1. orthorhombic Hg4ZrCl5 in Cmmm: r2SCAN+D4 smallest principal plasma frequency ħω_p 0.14 eV, quasi-static Q_LSPR (−ε_1/ε_2) at 633 nm 0.00, spectral reflectance at 633 nm 43 %, flat-surface solar absorptance 59 %
2. orthorhombic Zn3SeS2 in Pmn2_1: HSE06 formation energy from the elements -0.9 eV per atom
3. monoclinic CaGeTe2 in Pm: r2SCAN+rVV10 mass per unit volume 5.00 g cm⁻³, formation energy ΔE_cp relative to the most competing phases 47 meV/atom, atomization energy per atom 3.77 eV per atom
4. tetragonal RbAuP in P4_12_12: r2SCAN+rVV10 (remark: without LO-TO splitting) maximum zone-center phonon frequency (no LO-TO splitting) 376 cm⁻¹
5. tetragonal Li5AlSe in P4/mmm: r2SCAN net spin moment 0.0 μB per atom
6. monoclinic PbLa3BiO4(SO4)S2 in Cc: HSE06 calculated band gap E_g 1.4 eV
7. orthorhombic ordered K0.5Na0.5ZnP in Pmma: r2SCAN+rVV10 static ε_r 12
8. rhombohedral BaPd3HgS2 in R-3m: PBE net spin moment 0.0 μB per atom
9. monoclinic TlSr2AsTe4 in Cm: HSE06 calculated E_g (direct) 1.29 eV, calculated E_gap with SO coupling 1.12 eV
10. orthorhombic MoTc3Al2B4 in Amm2: r2SCAN mass per unit volume 7.78 g cm⁻³, atomization energy per atom 6.16 eV per atom, density of states at the Fermi energy 0.288 per eV per atom
11. tetragonal ScRh4PtP in P4/mmm: r2SCAN formation energy from the elements -0.8 eV per atom
12. rhombohedral In(ClO2)3 in R32: r2SCAN net spin moment 0.0 μB per atom
13. CsZnAs in P63/mmc: r2SCAN+rVV10 lowest Γ-point optical vibrational wavenumber 44 cm⁻¹, highest Γ-point phonon frequency including LO–TO splitting 261 cm⁻¹
14. orthorhombic SiCN in Pbcn: r2SCAN+rVV10 mass per unit volume 2.46 g cm⁻³, formation energy ΔE_cp relative to the most competing phases 284 meV/atom, atomization energy per atom 6.33 eV per atom
15. monoclinic PdPS in P2_1/c: r2SCAN formation energy ΔE_cp relative to the most competing phases 33 meV/atom
16. tetragonal K2SrZrF8 in I4/mmm: r2SCAN mass per unit volume 3.65 g cm⁻³, formation energy ΔE_cp relative to the most competing phases 57 meV/atom, atomization energy per atom 5.13 eV per atom
17. cubic PaNi4InH in F-43m: r2SCAN net spin moment 0.0 μB per atom
18. orthorhombic RuAsP in Pmn2_1: r2SCAN ε_∞ 18.68
19. triclinic Hg2TaOF5 in P1: r2SCAN+rVV10 cell volume per atom 17 A^3/atom
20. orthorhombic TcP2 in Pnnm: r2SCAN+rVV10 largest principal value of ω_p 4.25 eV, ω_p,max/ω_p,mid 1.1
21. monoclinic PdPtP4 in P2/m: r2SCAN+rVV10 mass per unit volume 7.36 g cm⁻³, formation energy ΔE_cp relative to the most competing phases 64 meV/atom, atomization energy per atom 4.71 eV per atom, density of states at the Fermi energy 0.05 per eV per atom
22. tetragonal Rb3Na8Ca2H7 in I4/mmm: r2SCAN cell volume per atom 28 A^3/atom
23. rhombohedral Sn2SeI2 in R-3m: rev-vdW-DF2 calculated band gap E_g of an isolated single layer 1.06 eV
24. rhombohedral NaLaS2 in R-3m: r2SCAN, of the electrons alone, at long wavelengths optical anisotropy Δn 0.248, n 2.191